{"compound": "Mo₃Al", "space_group": "#223", "system": "Cr₃Si-type, uniaxial tension along [100], other stress components relaxed", "method": "r²SCAN", "dilatation at 1% applied strain in tension [%]": 0.6, "dilatation at 2.5% applied strain in tension [%]": 1.4, "dilatation at 5% applied strain in tension [%]": 2.9, "dilatation at 7.5% applied strain in tension [%]": 4.5, "dilatation at 10% applied strain in tension [%]": 6.1, "dilatation at 12.5% applied strain in tension [%]": 7.7}
{"compound": "Ni", "space_group": "Fm-3m", "system": "in tension along [111], other stresses relaxed", "method": "GGA-PBEsol", "remark": "past the first instability in PBEsol", "dilatation at 30% applied strain in tension [%]": 21.4}
{"compound": "Co", "space_group": "#194", "system": "under [21̄1̄0] uniaxial tensile stress", "method": "GGA-PBEsol", "dilatation at 1% applied strain in tension [%]": 0.4, "dilatation at 2.5% applied strain in tension [%]": 1.0, "dilatation at 5% applied strain in tension [%]": 1.9, "dilatation at 6.2% applied strain in tension [%]": 2.3, "dilatation at 7.5% applied strain in tension [%]": 2.5, "dilatation at 8.1% applied strain in tension [%]": 2.7}
{"compound": "ZrAl3", "space_group": "I4/mmm", "system": "D023 structure, in tension along [100], other stresses relaxed", "method": "r²SCAN", "remark": "past the first instability in r2SCAN", "dilatation at 12.5% applied strain in tension [%]": 8.0, "dilatation at 15% applied strain in tension [%]": 9.6, "dilatation at 17.5% applied strain in tension [%]": 11.0, "dilatation at 20% applied strain in tension [%]": 12.5, "dilatation at 21.2% applied strain in tension [%]": 13.1}
{"compound": "ScN", "space_group": "Fm-3m", "system": "in shear on (001) along [110], other stresses relaxed", "method": "r²SCAN", "remark": "past the first instability in r2SCAN", "relative volume change at 21% shear strain [%]": 0.2, "relative volume change at 24.5% shear strain [%]": 0.7, "relative volume change at 28% shear strain [%]": 1.4, "relative volume change at 31.5% shear strain [%]": 2.5}
{"compound": "RuSi", "space_group": "#221", "system": "pulled along [100] under a steady isostatic pressure of 4 GPa, otherwise free to deform, stress and strain zeroed after pressurization", "method": "r²SCAN", "remark": "past the first instability in r2SCAN", "dilatation at 8.8% applied strain in tension [%]": 4.4, "dilatation at 10% applied strain in tension [%]": 4.7, "dilatation at 10.9% applied strain in tension [%]": 4.9, "dilatation at 12.5% applied strain in tension [%]": 5.1, "dilatation at 15% applied strain in tension [%]": 5.2}
{"compound": "V₂AlC", "space_group": "#194", "system": "MAX phase, [21̄1̄0] shear in the (0001) plane with the other five stress components relaxed", "method": "r²SCAN", "relative volume change at 15.8% shear strain [%]": 2.0, "relative volume change at 17.5% shear strain [%]": 2.5}
{"compound": "Ge", "space_group": "#227", "system": "ordered alloy formed by replacing 1 out of every 16 Ge atoms with Si, Ge₁₅Si (F4̄3m), uncharged cell, pure shear stress on (111) along [112̄], other stresses zero", "method": "r²SCAN", "relative volume change at 1.4% shear strain [%]": -0.1, "relative volume change at 3.5% shear strain [%]": 0.0, "relative volume change at 7% shear strain [%]": -0.1, "relative volume change at 10.5% shear strain [%]": -0.2, "relative volume change at 14% shear strain [%]": -0.2, "relative volume change at 17.5% shear strain [%]": -0.4}
{"compound": "Mo", "space_group": "#229", "system": "ordered alloy formed by replacing 1 out of every 16 Mo atoms with W, Mo₁₅W (Pm-3m), neutral cell, [100] uniaxial tension with lateral and shear stresses relaxed", "method": "r²SCAN", "dilatation at 1% applied strain in tension [%]": 0.5, "dilatation at 2.5% applied strain in tension [%]": 1.3, "dilatation at 5% applied strain in tension [%]": 2.6, "dilatation at 7.5% applied strain in tension [%]": 3.7, "dilatation at 10% applied strain in tension [%]": 4.7, "dilatation at 12.5% applied strain in tension [%]": 5.4}
{"compound": "MgF₂", "space_group": "#136", "system": "rutile-type, (010)[001] shear, all other stress components relaxed", "method": "r²SCAN", "relative volume change at 21% shear strain [%]": 0.5, "relative volume change at 24.5% shear strain [%]": 0.6, "relative volume change at 28% shear strain [%]": 0.7, "relative volume change at 31.5% shear strain [%]": 0.7, "relative volume change at 35% shear strain [%]": 0.8, "relative volume change at 37.1% shear strain [%]": 1.0}
{"compound": "WC", "space_group": "#187", "system": "WC prototype, uniaxial deformation normal to the (0001) plane, zero transverse strain", "method": "r²SCAN", "dilatation at 1.2% applied strain in tension [%]": 1.2, "dilatation at 3% applied strain in tension [%]": 3.0, "dilatation at 6% applied strain in tension [%]": 6.0, "dilatation at 9% applied strain in tension [%]": 9.0, "dilatation at 12% applied strain in tension [%]": 12.0}
{"compound": "NbAl₃", "space_group": "#139", "system": "D022 structure, shear on the (110) plane in the [11̄0] direction, remaining stresses relaxed to zero", "method": "r²SCAN", "relative volume change at 1.4% shear strain [%]": 0.0, "relative volume change at 3.5% shear strain [%]": 0.0, "relative volume change at 7% shear strain [%]": 0.1, "relative volume change at 10.5% shear strain [%]": 0.3, "relative volume change at 14% shear strain [%]": 0.5, "relative volume change at 17.5% shear strain [%]": 0.8}
{"compound": "CoFe", "space_group": "#221", "system": "under [111] uniaxial tensile stress", "method": "GGA-PBEsol", "dilatation at 1% applied strain in tension [%]": 0.6, "dilatation at 2.5% applied strain in tension [%]": 1.4, "dilatation at 5% applied strain in tension [%]": 2.7, "dilatation at 7.5% applied strain in tension [%]": 4.1, "dilatation at 10% applied strain in tension [%]": 5.3, "dilatation at 12.5% applied strain in tension [%]": 6.6}
{"compound": "SiC", "space_group": "F-43m", "system": "in shear on (001) along [110], other stresses relaxed", "method": "r²SCAN", "relative volume change at 1.4% shear strain [%]": 0.0, "relative volume change at 3.5% shear strain [%]": 0.1, "relative volume change at 7% shear strain [%]": 0.2, "relative volume change at 10.5% shear strain [%]": 0.5, "relative volume change at 14% shear strain [%]": 0.9, "relative volume change at 17.5% shear strain [%]": 1.3}
{"compound": "TiO₂", "space_group": "#141", "system": "anatase, uniaxial-stress tensile loading along [001]", "method": "r²SCAN", "dilatation at 15% applied strain in tension [%]": 5.1}